{"compound": "rhombohedral CsGeBr3", "method": "HSE", "computed band gap [eV]": 1.37}
{"compound": "VRhO4", "space_group": "#14", "method": "r²SCAN", "computed band gap [eV]": 0.00}
{"compound": "CaOs2P2", "space_group": "I4/mmm", "system": "no spin", "method": "r²SCAN+rVV10", "computed band gap [eV]": 0.00}
{"compound": "GaAlGe2Te2", "space_group": "P21/m", "method": "DD-RSH-CAM with spin-orbit coupling", "computed band gap [eV]": 1.28}
{"compound": "Hf2PbBa3O9", "space_group": "#164", "method": "r²SCANh", "computed band gap [eV]": 4.45}
{"compound": "Fe2MnS4", "space_group": "#7", "method": "HSE", "computed band gap [eV]": 2.28}
{"compound": "Au2HgS2", "space_group": "#15", "method": "HSE", "computed band gap [eV]": 2.74}
{"compound": "CoFeS2", "space_group": "Pccm", "method": "r²SCAN+rVV10", "computed band gap [eV]": 0.00}
{"compound": "CdCO3", "space_group": "#62", "method": "r²SCAN", "computed band gap [eV]": 2.96}
{"compound": "Zn2Fe8C", "space_group": "#65", "method": "r²SCAN", "computed band gap [eV]": 0.00}
{"compound": "AlO3H3", "space_group": "#12", "system": "spin-restricted", "method": "r²SCAN+U+rVV10", "computed band gap [eV]": 5.81}
{"compound": "Ni3VTi3", "space_group": "#187", "method": "r²SCAN", "computed band gap [eV]": 0.00}
{"compound": "CsCuCl2", "space_group": "Pa-3", "method": "r²SCAN+rVV10", "computed band gap [eV]": 3.49}
{"compound": "CaGa2SiN4", "space_group": "Pmn21", "method": "GGA-PBE", "computed band gap [eV]": 2.07}
{"compound": "TiHfBa2O6", "space_group": "#225", "method": "r²SCAN", "computed band gap [eV]": 2.88, "expt.": "BaHf0.5Ti0.5O3 (alloy, amorphous): optical gap = 4.6 eV (film, spectroscopic ellipsometry)"}
{"compound": "ReTiSr2O6", "space_group": "#123", "method": "r²SCAN+U", "computed band gap [eV]": 0.05}
{"compound": "KTaSe3", "space_group": "R3m", "method": "HSE", "computed band gap [eV]": 0.84}
{"compound": "Cd3AgCsS4", "space_group": "#160", "method": "HSE", "computed band gap [eV]": 0.86}
{"compound": "RbKAuAs", "space_group": "Pmmn", "method": "HSE", "computed band gap [eV]": 1.53}
{"compound": "BeGeF4", "space_group": "#20", "method": "HSE06+D3", "computed band gap [eV]": 6.09}
{"compound": "TcCrLiO4", "space_group": "#44", "method": "HSE", "computed band gap [eV]": 3.05}
{"compound": "NaInSe2", "space_group": "R-3m", "system": "start: r²SCAN", "method": "GW (G0W0@r²SCAN)", "computed band gap [eV]": 2.26}
{"compound": "Ir2Se2BrCl", "space_group": "#156", "method": "r²SCAN+rVV10", "computed band gap [eV]": 1.28}
{"compound": "AgTlK2F6", "space_group": "#225", "method": "HSE", "computed band gap [eV]": 1.90}
{"compound": "Cr3VO8H", "space_group": "#6", "method": "HSE", "computed band gap [eV]": 0.00}
{"compound": "BaH2", "space_group": "#129", "method": "r²SCAN", "computed band gap [eV]": 3.01}
{"compound": "Ac3YTe6", "space_group": "#167", "method": "HSE", "computed band gap [eV]": 1.63}
{"compound": "Rh3Zn5", "space_group": "Pnma", "method": "r²SCAN+rVV10", "computed band gap [eV]": 0.00}
{"compound": "OsPS", "space_group": "#14", "method": "HSE", "computed band gap [eV]": 2.26}
{"compound": "Li7CuO10", "space_group": "#12", "method": "GGA-PBE", "computed band gap [eV]": 0.00}
{"compound": "Y2TlF7", "space_group": "#65", "method": "r²SCAN0", "computed band gap [eV]": 7.58}
{"compound": "Eu4H3Cl5", "space_group": "#111", "method": "GGA-PBE", "computed band gap [eV]": 0.53}